DFT results

We ran r²SCAN+rVV10 on an O atom (bonded to H and O, and to Cu of the surface) of intact adsorbed HO2 on Cu(111) (clean surface) (coverage = 1.14/nm2) (remark: at best metastable, as a reacted form is lower) and found that its bond length O-H is 0.97 Å, its bond length O-O is 1.53 Å, its bond length O-Cu (to the surface) is 2.09 Å and its height above the adsorbate-free surface's top heavy atom is 2.0 Å.